Simulation summary

ScIBr in P21/m by HSE06 hybrid DFT -> highest Sc on-site moment magnitude within atom-centered spheres 0.56 μ_B
B1 lanthanum phosphide by r²SCAN+rVV10 -> average Bader volume per La atom 22.4 Å^3, average Bader volume per P atom 33.0 Å^3
Sr2PtZn7 in P-4m2 by r2SCAN meta-GGA -> PDOS(EF) of strontium 4d orbitals per eV per atom of Sr 0.73, PDOS(EF) of platinum 5d orbitals per eV per atom of Pt 0.23, PDOS(EF) of zinc 3d orbitals per eV per atom of Zn 0.007
Zr6AgAs2 in P-62m by r2SCAN meta-GGA -> DOS at the Fermi level 0.73 per eV per atom
CaNi3PdB in P6/mmm by r2SCAN meta-GGA -> ε2^inter(3 eV) 11, ε2^inter(5 eV) 5.8
LiCu(SO4)(OH) in P21/m by r²SCAN+U -> magnetic moment 0.1 μB/atom
NaPuVBr6 in P-31c by r²SCAN+U -> maximum spin moment within an atomic sphere 4.81 μ_B
HfTi2Ga4 in I4/mmm by r2SCAN meta-GGA -> shear modulus 75.5 GPa, modulus of elasticity in tension 189 GPa, Poisson ratio 0.25, density 8.03 g/cm³, bulk modulus B 125 GPa, universal anisotropy 0.46
Sc6Si2TeSe3 in C2/m by r2SCAN meta-GGA -> occupation n_5p per Te atom 4.6, centre of gravity of the occupied Te 5p states with respect to the Fermi energy -4.23 eV, occupation n_4p per Se atom 4.8, centre of gravity of the occupied Se 4p states with respect to the Fermi energy -4.61 eV
BaRhIn4 in Cmcm by r2SCAN meta-GGA -> PDOS(EF) of barium 5d orbitals per eV per atom of Ba 0.52, PDOS(EF) of rhodium 4d orbitals per eV per atom of Rh 0.46, PDOS(EF) of indium 5s orbitals per eV per atom of In 0.047, PDOS(EF) of indium 5p orbitals per eV per atom of In 0.37
Sr2Ni2Cu15 in R-3m by r2SCAN meta-GGA -> optical absorption per unit volume of a small spherical particle in water between 400 and 700 nm 20 μm²/μm³, optical absorption per unit volume of a small spherical particle in water between 700 and 1350 nm 4.4 μm²/μm³
CaLaGa2 in Amm2 by r2SCAN meta-GGA -> free-carrier plasma frequency 2.39 eV, RMS Fermi velocity 2.91 ×10⁵ m/s, figure of merit ρ0λ 26.4 ×10⁻¹⁶ Ω m², lowest free-carrier plasma energy 1.91 eV, ωp,max 2.74 eV, ρλ product along the best axis 20.3 ×10⁻¹⁶ Ω m²
CoSn in Pnma by r2SCAN meta-GGA (remark: With all its spins parallel, the crystal lies 54 meV per spin above this order in r2SCAN, which is far less than in the model. So its spins don't follow the model, and none of these values can be relied on) -> antiferromagnetic ordering temperature 594 K, TMF 782 K, Curie–Weiss θ -240 K, magnon energy bandwidth 507 meV, maximum spin wave speed c_max 130 km/s, smallest spin wave velocity 69 km/s
Na2SmBiS4 in P2/m by r2SCAN meta-GGA -> hole effective mass at 8° from the a axis 0.28 m_e, effective hole mass along a direction tilted 8° from the normal to the a–b plane 1.4 m_e, b-axis hole mass mh,b 1.6 m_e
TiNiRh4Zn2 in P4/mmm by r2SCAN meta-GGA -> CIELAB lightness L* 82, CIELAB red-green coordinate a* -1, b* (CIELAB color) 1, metric chroma C*ab 1
Ni2Ga2Ge in P-3m1 by r2SCAN meta-GGA -> PDOS(EF) of nickel 3d orbitals per eV per atom of Ni 0.30, PDOS(EF) of gallium 4s orbitals per eV per atom of Ga 0.065, PDOS(EF) of gallium 4p orbitals per eV per atom of Ga 0.13, PDOS(EF) of germanium 4s orbitals per eV per atom of Ge 0.085, PDOS(EF) of germanium 4p orbitals per eV per atom of Ge 0.22
K4Ac3PuO8 in R-3m by r²SCAN+U -> net magnetization 0.19 T
Fe2ICl6 in C2/c by r²SCAN+U+rVV10 -> average Bader volume per Fe atom 11.2 Å^3, average Bader volume per I atom 45.1 Å^3, average Bader volume per Cl atom 33.2 Å^3
thallium fluoride (TlF) in Pbcm by r²SCAN+rVV10 -> stiffness matrix element C44 14.4 GPa, stiffness matrix element C55 10.8 GPa, stiffness matrix element C66 7.1 GPa
Fe3O2F2 in Pmma by r²SCAN+U -> average Bader volume per Fe atom 10.4 Å^3, average Bader volume per O atom 13.5 Å^3, average Bader volume per F atom 12.8 Å^3
C12H11Cl3N3Ru in P-1 by r²SCAN+rVV10 -> ΔHf -0.2 eV/atom
Ca3Ag4Al4 in I-43m by r2SCAN meta-GGA -> mean net atomic charge of Ca from Bader analysis 1.41 e, mean net atomic charge of Ag from Bader analysis -1.99 e, mean net atomic charge of Al from Bader analysis 0.94 e
Cs5Rb3Cl8 in R-3m by r²SCAN+rVV10 -> atomic volume 39 Å3/atom
magnesium sulfide (MgS) in P42/mnm by r2SCAN meta-GGA -> occupation n_3p per S atom 5.5, normalized first moment of the occupied S 3p projected density of states about the VBM -1.34 eV